Simulation summary

an O vacancy near the interface of Al2O3 on As-terminated In0.5Ga0.5As(001) (1.8 Å into the amorphous Al2O3 from interface 1, the upper As-terminated (001) face of In0.5Ga0.5As against Al2O3, at a site bonded to 4 Al, Fermi level at the VBM of In0.5Ga0.5As, against O2 molecules) was studied in r2SCAN (remark: one site in one model; the carrier is trapped on other atoms nearby; not checked against measurements), where its formation energy, charge state +1 equals 6.94 eV.
CH3CC on Al-terminated NiAl(100) was studied in r²SCAN+rVV10//rev-vdW-DF2 (remark: the same calculation in rev-vdW-DF2 missed its lab check), where its reaction energy of formation from gaseous CH4 and gaseous H2 equals 3.28 eV.
interstitial H near the Al2O3/Al0.25Ga0.75N(0001) interface (0.9 Å into the Al0.25Ga0.75N from interface 2, the N face, (000-1), of Al0.25Ga0.75N against Al2O3, bonded to 1 N at charge +1, bonded to 2 Al at charge -1, Fermi level at the VBM of Al0.25Ga0.75N, against H2 molecules) was studied in HSE06 (remark: one site in one model; not checked against measurements), where its formation energy, charge state +1 equals -2.25 eV.
Within r²SCAN+rVV10, V_O near the interface of amorphous HfO2 deposited on monolayer WSe2 (a-HfO2, distance to interface 1: 4.6 Å, site coordination: 4 Hf, E_F = E_VBM(ML WSe2), reference: O2 molecule) (remark: one site in one model; not checked against measurements) is found to have a formation energy, charge state +1 of 5.14 eV and a formation energy, charge state 0 of 6.47 eV.
Within optB88-vdW//rev-vdW-DF2, OOH coadsorbed with EtCp on Mo(110) (EtCp preadsorbed at 2.3 nm⁻²) (supercell area of 1.75 nm²) (remark: the same calculation in rev-vdW-DF2 missed its lab check on clean surfaces; includes a transfer of charge that depends on the cell, and is probably overstated; an adsorbed state may be short-lived; only a state on top of the layer, and a chemisorbed one may have been missed) is found to have a reaction energy of formation from gaseous H2O and gaseous H2 of 4.18 eV.
Within RPBE//rev-vdW-DF2, SiH2I adsorbed on Ni-terminated δ-Ni2Si(100) (axes b < a < c) precovered with 2.9 CH2CHCH2 per nm² (1.05 nm² cell) (remark: the same calculation in rev-vdW-DF2 missed its lab check on clean surfaces) is found to have an energy of formation from SiH4(g), HI(g) and H2(g) of -0.59 eV.
Within r2SCAN, a Ge vacancy near the SiO2/Ge(001) interface (interface 1, 3.4 Å deep in Ge, site with Ge coordination number 4, μ_e at the VBM of Ge, Ge as the atomic reservoir) (remark: one site in one model; a nearby site is lower; a lower state of another sort isn't counted; not converged with the cell's size; not checked against measurements) is found to have a formation energy, charge state 0 of 3.04 eV.
Within DD-PBE0, oxygen vacancy in amorphous mixed In–Ta oxide, metal ratio In:Ta = 5:1 (site-averaged, E_F at the CBM, relative to ½O2) (remark: a learned potential made the glass; not checked against measurements; single trapped electrons weren't searched, and may be lower in hybrids) is found to have a formation energy of the defect in the +2 charge state of 3.17 eV.